HSE06 on r²SCAN geometries run on amorphous InGaZnO_x (In/Ga/Zn molar ratio 4/1/1), In atom (bonded to 5 O; 2.90 Å from the defect) at an O vacancy holding two H (charge +2; as one H on metal and a hydroxyl; the missing O was bonded to 4 In; nearest metals In at 2.1 Å, In at 2.2 Å, In at 2.3 Å, In at 2.7 Å and In at 3.6 Å) (remark: such values missed their lab check, which had only other elements; a learned potential made the glass; includes a lasting rearrangement of the glass; the sign means little, as η is near 1) finished: QCC C_Q for In-115 = 302 MHz
PBEsol ΔSCF on r²SCAN+rVV10 geometries run on bare Ru(0001), surface Ru atom (bonded to 9 Ru, and to I of the adsorbate; level with the adsorbate-free surface's top heavy atom; one of 11 alike) beside reacted SiI4 (split into Si (on Ru) and 4 × I (on Ru)), coverage 0.99 per nm² (remark: its lab check passed, but had no case like this; other products may be lower) finished: ruthenium 3d5/2 electron binding energy below the Fermi level after calibration against a single experimental peak = 279.75 eV, Ru 3d5/2 binding energy shift relative to the substrate peak = -0.25 eV
ωB97M-V//ωB97X-D3(BJ) run on the gas-phase ion-pair formation e⁻ + AlEt → Al⁺ + C2H5⁻ + e⁻ (remark: not checked against measurements) finished: thermodynamic threshold energy at 0 K = 8.72 eV
harmonic transition-state theory on RPBE//rev-vdW-DF2 run on the reaction MoOCl4* → MoOCl3* + Cl* on Mo(110) precovered with 14.3 Zn per nm², 1.12 nm² cell (remark: DFT didn't follow the whole path; may be too fast, as any rise to the separated fragments isn't counted) finished: log10(kf/s⁻¹) at 200 °C = 7.2, log10(kf/s⁻¹) at 300 °C = 8.2, log10(kf/s⁻¹) at 400 °C = 8.8, base-10 logarithm of the reactive sticking coefficient at 300 °C = -0.7
RPBE-D3//r²SCAN+rVV10 run on GaMe2(OiPr) adsorbed on hydroxylated α-Al2O3(0001), with 15.3 bridging OH per nm², coverage 0.73 per nm², intact (remark: not checked against measurements; counts from the monomer, though the vapour can be largely dimers) finished: binding energy to the surface (negative if bound) = -1.55 eV
harmonic transition-state theory on optB88-vdW//rev-vdW-DF2 run on the reaction SiH3OC(CH3)(CHC(CH3)(O))* → acac* + SiH3* on Si-terminated IrSi(011) (axes b < a < c), acac: acetylacetonate (remark: the same calculation in rev-vdW-DF2 missed its lab check on barriers; a lower, chelated state may have been missed; the path may rise further; it probably has a faster way to split; only an estimate, as no saddle converged; further bonds break past the saddle) finished: log10(kf/s⁻¹) at 200 °C = 3.1, log10(kf/s⁻¹) at 300 °C = 4.9, log10(kf/s⁻¹) at 400 °C = 6.2
rev-vdW-DF2 run on decomposition of chemisorbed or physisorbed CNH₂ to surface-bound CNH and H on Hf/N-terminated HfN(100) (remark: this method missed its lab check; the program warned about an electronic state) finished: barrier height from the adsorbed reactant to the transition state = 0.76 eV
r²SCAN+rVV10 run on amorphous Si₃N₄ with 4.3×10¹⁴ cm⁻² NH₂ and 4.3×10¹⁴ cm⁻² NH, reaction [C2H3O2]* + Ti(NMe2)4 → NMe2* + [C2H3O2]Ti(NMe2)3 (Ti(NMe2)4 = tetrakis(dimethylamido)titanium) at a full inhibitor layer of acetic acid (bound by AcOH + NH2* → C2H3O2* + NH3; 4.3 per nm²), 1.16 nm² cell (remark: one patch of a glass that a learned potential made; the slab has a lower form) finished: d(Ti–O) of the reacting pair at the TS = 2.22 Å, d(N–Si) of the reacting pair at the TS = 1.93 Å, d(Ti–N) of the reacting pair at the TS = 2.29 Å, d(O–Si) of the reacting pair at the TS = 2.47 Å
RPBE on rescaled r²SCAN geometries run on one additional O atom incorporated in an amorphous TaC matrix, in one cell, at the most stable site, with nearby atoms Ta 1.98, Ta 2.12, Ta 2.25 Å away, without zero-point energy (remark: not checked against measurements; the glass itself settled at a site, which makes this unsure; a most stable site has a host atom moved to another place, and a lower one may have been missed; a learned potential made the glass) finished: solution energy per atom at the most stable site relative to triplet O₂ gas = -3.63 eV
r2SCAN run on wurtzite-type AlN with boron substituted on 4.17% of the cation sites, (0001) film at -2% biaxial strain, one quasi-random Al46B2N48 cell, uniform polarization reversal through the layered hexagonal structure (remark: not checked against measurements) finished: ferroelectric switching energy barrier = 573.7 meV per formula unit, ΔE between final and initial polarization states, E_final − E_initial, with dopants kept on their original sites = 0.0 meV per formula unit
r²SCAN+rVV10 run on bare NiSi(010) slab cut from the Pnma cell with b as its shortest edge, reaction RuO4 → RuO3* + O*, 1.13 nm² cell (remark: a structure isn't fully relaxed; other bonds change too; the slab has a lower form) finished: Bader partial charge on the reacting Si atom in the transition-state structure = 2.04 e, Bader partial charge on the reacting Ru atom in the transition-state structure = 0.43 e, Bader partial charge on the reacting O atom in the transition-state structure = -1.42 e
r²SCAN molecular dynamics run on bare (111) face of Pt, one impact of a neutral 6.8 eV Xe atom, incident at 30° from the normal, on a line that passes 1.76 Å from Pt at the top and 1.02 Å from Pt at the top, slab at 0 K, depths below the host's highest atom, negative above it (remark: one trajectory, not a mean) finished: E_kin of the slab at 113.7 fs = 1.29 eV, E_kin of the slab at 149.7 fs = 1.93 eV, E_kin of the slab at 215.7 fs = 1.44 eV, E_kin of the slab at 245.7 fs = 1.16 eV, E_kin of the slab at 275.7 fs = 1.19 eV, E_kin of the slab at 335.7 fs = 1.97 eV
scalar-relativistic PBE0 run on pair of neutral Y and Sb atoms in vacuum, lowest electronic state found, spin-unrestricted (remark: unlike r2SCAN's) finished: Nα − Nβ at R = 0.45 Å = 2, Nα − Nβ at R = 1.6 Å = 0.00
ωB97X-D3(BJ) run on gaseous Zr(OiPr)⁻, triplet, anion of: isopropoxozirconium finished: zero-point vibrational energy (ZPVE) = 2.644 eV
ωB97M-V//r²SCAN+rVV10 run on fivefold-coordinated site on ScF₃(100), reaction Sc(Me2amd)3* → Sc vacancy + Sc(Me2amd)3(g) (Me2amd = N,N'-dimethylacetamidinate) at a top Sc atom (originally bonded to 5 F), 1.62 nm² cell (remark: not checked against measurements; a state may be metastable; includes a rearrangement of the surface; the vacancy's form may be peculiar to r2SCAN+rVV10) finished: desorption energy (E_des) of the etch product = 4.54 eV
rev-vdW-DF2 run on solid Hf(C8H13O3)4 (C8H13O3 has SMILES CC([O-])=CC(=O)OC(C)(C)C), molecular crystal, space group I41/a, 2 formula units per primitive cell, hypothetical packing copied from the Zr analogue (remark: this method missed its lab check on differences between like compounds; this functional's sublimation energies depend on the pseudopotentials) finished: E_sub (no ZPE or thermal corrections) = 197.8 kJ mol⁻¹, subl. enthalpy (298 K) = 193.6 kJ mol⁻¹, negative of the intermolecular contribution to the lattice energy (−U_inter) = 202.7 kJ mol⁻¹, ΔE_intra (crystal conformation → relaxed gas-phase conformation) = -4.9 kJ mol⁻¹
scalar-relativistic r²SCAN run on pair of neutral Cl and Mn atoms in vacuum, lowest electronic state found, the interaction energy over the bare nuclei's repulsion (remark: not checked against measurements) finished: screening function at an interatomic distance of 1.8 Å = -0.000634, screening function at an interatomic distance of 2 Å = -0.00122
HSE06 on r²SCAN+rVV10 geometries run on Si-doped tetragonal Hf₀.₅Zr₀.₅O₂ (P42/nmc) with 6.25% of the cation sites substituted, clamped to the polar phase's (001) plane at -1% biaxial strain, in its own lowest orientation, one quasi-random Hf15Zr15Si2O64 cell (remark: the same calculation in r2SCAN+rVV10 missed its lab check; the monoclinic phase is strongly distorted; the tetragonal cell is distorted, and is tetragonal only on average) finished: energy difference ΔE w.r.t. the monoclinic (m) film = 17.2 meV per formula unit
optB88-vdW//rev-vdW-DF2 run on reaction Ti(CH3CH(CH3)O)4(g) + 2 SiH3N(CH3)2(g) → TiSi2(s) + 4 CH3C(CH3)O(g) + 2 CH3NCH2(g) + 6 H2(g) (remark: this method missed its lab check, putting depositions too far uphill) finished: ΔE_elec of reaction = 8.70 eV, Gibbs reaction energy at 200 °C, all gases at 1 bar each = 1.51 eV, Gibbs reaction energy at 300 °C, all gases at 1 bar each = 0.26 eV, Gibbs reaction energy at 400 °C, all gases at 1 bar each = -1.00 eV
r²SCAN+rVV10 run on amorphous SiO₂ surface bearing 4.1 OH groups per nm², inhibitor layer of pyridine (bound by pyridine → pyridine*), 1.45 nm² cell, 0.7 molecules per nm² (remark: one patch of a glass that a learned potential made; the slab has a lower form; this layer may not form) finished: highest occupied level of the slab relative to vacuum = -7.41 eV, conduction band minimum of the slab relative to vacuum = -2.36 eV
HSE06 (partly with r²SCAN force constants) + T-matrix and Boltzmann transport run on 4H-SiC, platinum substitutional on carbon (Pt_C), 4H polytype, quasi-cubic (k) C site, neutral, 1e20 defects/cm³, 300 K, relaxation-time approximation (remark: the same calculation in r2SCAN missed its lab check; from a small supercell, whose images affect the defect strongly) finished: upper cutoff frequency for 50% of the cumulative phonon thermal conductivity = 5.3 THz, phonon mean free path at 50% cumulative thermal conductivity = 91 nm
HSE06 ΔSCF run on Al₂O₃/GaN(0001) interface, Ga atom (bonded to 3 N at 1.99 to 2.03 Å and 1 Al at 2.69 Å; 1.6 Å from the defect's centre; 0.7 Å into the GaN from the interface at the Ga face (0001) of GaN) at an O vacancy (charge 0; 0.8 Å into the amorphous Al2O3 from the interface at the Ga face (0001) of GaN) in a stack (remark: atoms' shifts narrowly missed their lab check; one small model of the interface; the glass has partly ordered) finished: change in the same atom's Ga 2p binding energy on introducing the defect = -0.49 eV
HSE06 run on monoclinic ZrO₂, lanthanum substitutional on zirconium (La_Zr), charge +2, spin 3/2, about C1 symmetry, nucleus: O with 3 Zr at 2.16 to 2.30 Å and 1 O at 2.39 Å, with the most spin (remark: a lower, rearranged state exists) finished: p-orbital spin population in the atom's PAW sphere = 0.659 electrons
rev-vdW-DF2 run on AlH2Cp adsorbed on Al-terminated γ-TiAl(110) (remark: a bond is so stretched that an adsorbate may be little more than its pieces; some starts fell apart, so it may be short-lived) finished: Al–H bond length in the adsorbate = 1.82 Å